Compound; Case; Theory; Mean Bader charge on Te atoms [e]; Mean Bader charge on Zr atoms [e]; Mean Bader charge on O atoms [e]
Te-doped tetragonal ZrO2 (P42/nmc) with 3.12% of the cation sites substituted; zero stress, one Zr31TeO64 special quasirandom structure (SQS); r²SCAN+rVV10; 2.51; 2.70; -1.34